Computed values

trigonal YSc2N3 [P-3m1, trigonal] / MACE-MPA-0 (machine-learned potential) / G_Hill: 145.8 GPa / VRH Young's modulus: 347.2 GPa / elastic constant C11: 381.0 GPa / elastic constant C12: 91.43 GPa / elastic constant C13: 87.29 GPa / elastic constant C33: 390.9 GPa
cubic LiBiHf2O6 [Fm-3m, cubic] / DFT (LDA) / G_Hill: 86.75 GPa / VRH Young's modulus: 226.1 GPa / elastic constant C11: 403.9 GPa / elastic constant C12: 84.97 GPa / elastic constant C44: 56.29 GPa